Ga2PSb in Cm, (010) surface, 10.2 Å film by GGA-PBEsol -> ionization potential 4.88 eV
CdSn3Se4 in P4/mmm, (110) surface, 5.9 Å film by BLYP -> ionization potential 4.00 eV
Ag2GeTe3 in Cc, (010) surface, film thickness 6.7 Å by r²SCAN -> ionization potential 5.26 eV
ordered In0.5Al0.5S in Ima2, (010) surface, film thickness 18.0 Å by HISS -> ionization potential 5.48 eV
Ga2S3, sheet by HSE -> ionization potential 7.29 eV
InAl2B2As5 in Cm, (010) surface, 7.5 Å film by r²SCAN -> ionization potential 5.42 eV
PbClBr in Pnma, (110) surface, film thickness 3.9 Å by r²SCAN -> ionization potential 7.15 eV
Na4SnSe4 in P-421c, (001) surface, 14.5 Å film by HSE -> ionization potential 6.28 eV